{"formula": "MgGeP₂", "sg": "I4̄2d, #122", "case": "(110) face, film 4.1 angstroms in thickness", "xc": "DFT (PBEsol)", "ionization potential [eV]": 5.52}
{"formula": "CrLiPBr", "sg": "P3m1, #156", "case": "(112̄0) face, film 7.0 angstroms in thickness", "xc": "DFT (PBE)", "ionization potential [eV]": 4.60}
{"formula": "AlBAs₂", "sg": "R3m, #160", "case": "(112̄0) face, film 9.2 angstroms in thickness", "xc": "DFT (PBE)", "ionization potential [eV]": 4.92}
{"formula": "Ge₂BiSb₃Te₈", "sg": "Cm, #8", "case": "sheet, 1-layer slab", "xc": "DFT (PBEsol)", "remark": "doubtful", "ionization potential [eV]": 4.58}